Simulation summary

r²SCAN+rVV10 gives C12H28Cs2MgN12O22 (space group P-1) an energy separation between the two highest valence bands of 0.01 eV.

r2SCAN meta-GGA gives NiZrSe2 (space group P2/m) a computed energy band gap of 0.0 eV.

r2SCAN meta-GGA gives C2Nb3Sn (space group P6_3/mmc) a DOS at the Fermi level (SOC included) of 0.48 per eV per atom.

r2SCAN meta-GGA predicts that HfO6SrTe (space group P-31c) has a shear modulus of elasticity of 46.4 GPa, a Young's modulus E of 120 GPa, a ν of 0.29, a crystallographic density D_x of 6.13 g cm⁻³, a bulk modulus under hydrostatic loading of 84.5 GPa and a universal anisotropy of 1.1.

r2SCAN meta-GGA predicts that GaNi8Y3 (space group R3m) has a L* value of 80, a CIELAB a* of 1, a b* of 5 and a C* (CIELAB color) of 5.

r²SCAN+U predicts that Cl3Cu3GdH6O6 (space group P-3m1) has an average gadolinium spin moment with its induced spin polarisation included of 7 Bohr magnetons and an average copper spin moment with its induced spin polarisation included of 1 Bohr magnetons.

r²SCAN+rVV10 shifted to the HSE06 gap predicts that Br3H4NSn (space group R3) has a long-wavelength limit of the optical refractive index n_∞ of 2.06, an ε_∞ of 4.22, a RI at 589 nm of 2.30, a long-wavelength birefringence of 0.070, a birefringence at 589 nm of 0.121 and a photon energy at which the direct absorption coefficient reaches 1 μm⁻¹ of 2.33 eV.

r2SCAN meta-GGA gives Al2Ba (space group Imma) an unscreened Drude plasma frequency ħω_p of 1.82 eV, a smallest principal Drude plasma energy ħω_p of 1.39 eV, an energy of the lowest plasmon mode of 11.04 eV, an α_s (opaque sample) of 43 %, a visible transmittance T_vis at a film thickness of 10 nm of 16 % and a width of the hyperbolic region of 0.00 eV.